GdAu2In [Fm-3m] by PBE => calculated density 12.56 g/cm3, energy above the convex hull of competing phases -40 meV atom⁻¹, cohesive energy Ec 3.73 eV atom⁻¹, DOS at the Fermi level 0.50 per eV per atom
ε-iron monosilicide [P2₁3], spin-unpolarized by r²SCAN => calculated density 6.53 g/cm3, cohesive energy Ec 4.94 eV atom⁻¹; vs lab value: FeSi (P213): density = 6.17 g/cm³
γ-titanium monohydride [P4₂/mmc] by PBE => calculated density 4.06 g/cm3, energy above the convex hull of competing phases -1 meV atom⁻¹, cohesive energy Ec 4.15 eV atom⁻¹, DOS at the Fermi level 0.54 per eV per atom
LiTaS₂ [R3m] by r²SCAN => calculated density 6.67 g/cm3, energy above the convex hull of competing phases 17 meV atom⁻¹, cohesive energy Ec 5.29 eV atom⁻¹
Cs2AgCl4 [I4/mmm] by HSEsol => calculated density 3.84 g/cm3, energy above the convex hull of competing phases 20 meV atom⁻¹
NaLiB₂O₃F₂ [R32] by r²SCAN => calculated density 2.81 g/cm3, energy above the convex hull of competing phases 114 meV atom⁻¹, cohesive energy Ec 5.51 eV atom⁻¹
NpNi [Fd-3m], spin-unpolarized by r²SCAN => calculated density 17.45 g/cm3, cohesive energy Ec 4.64 eV atom⁻¹, DOS at the Fermi level 1.356 per eV per atom
Co₄Fe₅Ge₃O₁₆ [Cm] by r2SCAN+U => calculated density 5.56 g/cm3, energy above the convex hull of competing phases 4 meV atom⁻¹
MnFeGaO₄ [Imma] by r2SCAN+U => calculated density 5.30 g/cm3, energy above the convex hull of competing phases 8 meV atom⁻¹
SrTi2OF5 [I4mm] by r²SCAN => calculated density 4.11 g/cm3, cohesive energy Ec 5.59 eV atom⁻¹, DOS at the Fermi level 0.333 per eV per atom
Zr₅MnSn₃ [P6₃/mcm] by r²SCAN => calculated density 7.43 g/cm3, energy above the convex hull of competing phases 73 meV atom⁻¹, cohesive energy Ec 5.10 eV atom⁻¹, DOS at the Fermi level 0.89 per eV per atom
L12 NiPt₃ [Pm-3m] by r²SCAN => calculated density 18.73 g/cm3, energy above the convex hull of competing phases 14 meV atom⁻¹, cohesive energy Ec 5.51 eV atom⁻¹, DOS at the Fermi level 1.30 per eV per atom
K7Te8 [P2/m] by r²SCAN => calculated density 3.29 g/cm3, energy above the convex hull of competing phases 74 meV atom⁻¹, cohesive energy Ec 2.50 eV atom⁻¹, DOS at the Fermi level 0.41 per eV per atom
Rh2CrGe [I4/mmm] by r²SCAN => calculated density 10.09 g/cm3, energy above the convex hull of competing phases -83 meV atom⁻¹, cohesive energy Ec 5.01 eV atom⁻¹, DOS at the Fermi level 0.37 per eV per atom
Ag₂Se (silver selenide) [P-4m2] by PBE => calculated density 1.97 g/cm3, energy above the convex hull of competing phases 145 meV atom⁻¹, cohesive energy Ec 2.51 eV atom⁻¹; vs lab value: Ag2Se (P212121): density = 8.187 g/cm³, cohesive energy = 2.91 eV per atom (heats of formation)
Mg₆Ni₇Be₁₆ [Fm-3m] by r²SCAN => calculated density 3.73 g/cm3, cohesive energy Ec 3.78 eV atom⁻¹, DOS at the Fermi level 0.425 per eV per atom